Computed values

With DD-r2SCAN, we obtain for F on O's site next to a vacancy of La in rhombohedral LaAlO3 (R-3c) (in its lowest form at each charge) (remark: rough, as the host's stress is far from linear; not checked against measurements) a pressure coefficient of the transition level's height above the valence band (-1/-2) of -2 meV/GPa and a pressure coefficient of the transition level's depth below the conduction band (-1/-2) of -6 meV/GPa.